DFT (r2SCAN) gives rhombohedral Ca$_3$CuGa$_2$P$_3$S [R$\bar{3}$m] a formation energy of -1.2 eV atom⁻¹. DFT (r2SCAN) gives hexagonal Nb$_6$In$_3$C$_4$ [P6$_3$/mmc] a formation energy of -0.5 eV atom⁻¹. DFT (r2SCAN) predicts that orthorhombic Sc$_2$Ir$_3$Ga [Cmmm] has a formation energy of -0.9 eV atom⁻¹. DFT (r2SCAN) predicts that Sr-åkermanite (Sr2MgSi2O7) [P-421m] has a formation energy of -3.3 eV atom⁻¹. When it is measured, the formation enthalpy is -921.74 kcal/mol, or -3.3309 eV/atom (298 K). r2SCAN+rVV10 gives cubic AgZn$_4$S$_4$Cl [P2$_1$3] a formation energy of -0.8 eV atom⁻¹. hybrid DFT (HSE06) predicts that hexagonal AlSe (aluminium monoselenide) [P6$_3$/mmc] has a formation energy of -0.8 eV atom⁻¹. r2SCAN+rVV10 gives triclinic Cs$_2$HgSiTe$_4$ [P$\bar{1}$] a formation energy of -0.7 eV atom⁻¹. DFT (r2SCAN) predicts that orthorhombic BeRe$_3$N$_6$ [Cmc2$_1$] has a formation energy of -0.2 eV atom⁻¹. r2SCAN+rVV10 predicts that trigonal TlInTeO$_6$ [P321] has a formation energy of -1.3 eV atom⁻¹. r2SCAN+rVV10 gives monoclinic K$_2$Zn$_{21}$Se$_{22}$ [Pm] a formation energy of -0.8 eV atom⁻¹. DFT (r2SCAN) gives orthorhombic Ti$_6$Mo$_2$N$_9$ [Immm] a formation energy of -1.5 eV atom⁻¹. r2SCANh gives monoclinic Ca$_7$PdGa$_{16}$Se$_{16}$S$_{16}$ [P2] a formation energy of -1.2 eV atom⁻¹. r2SCAN+U predicts that rhombohedral CoCrO$_3$ [R$\bar{3}$] has a formation energy of -1.8 eV atom⁻¹. r2SCAN+rVV10 predicts that NiCoCrNbO6 [R-3] has a formation energy of -2.1 eV atom⁻¹. DFT (r2SCAN) gives Co7Al11 [R-3m] a formation energy of -0.3 eV atom⁻¹. DFT (r2SCAN) predicts that orthorhombic IrSn$_2$ [Cmce] has a formation energy of -0.3 eV atom⁻¹.